Within r²SCAN, a Ga atom (bonded to 4 O; to 5 O without the defect; 2.07 Å from the defect) at an O vacancy holding one H (charge +1; as H on metal; the missing O was bonded to 3 Ga and 1 Zn; nearest metals Ga at 2.1 Å, Zn at 2.2 Å, Ga at 2.4 Å, Ga at 2.5 Å and Ga at 3.1 Å) in low-density amorphous InGaZnO<sub>4</sub> (5.53 g/cm³) (remark: such values missed their lab check; a learned potential made the glass; the structure isn't a minimum in HSE06) is found to have a ⁷¹Ga quadrupolar coupling constant C_Q of -11.5 MHz and an EFG asymmetry parameter η of 0.33.